Calculated properties

Q: What does r2SCAN+D3(BJ) give for orthorhombic IrSbS (space group Pca21, No. 29)?
A: The calculated smallest direct gap is 1.821 eV.

Q: What does HSE12 give for the (100) surface of tetragonal barium peroxide (15.1 Å thick film)?
A: The calculated smallest direct gap is 3.625 eV.

Q: What does MGGAC give for rhombohedral SrGe2As2 (space group R-3m, No. 166)?
A: The calculated smallest direct gap is 0.262 eV.

Task: estimate the HISS result for the (001) surface of CaV2O6 (space group C2/c) (8.3 Å film).
Answer: calculated smallest direct gap 5.013 eV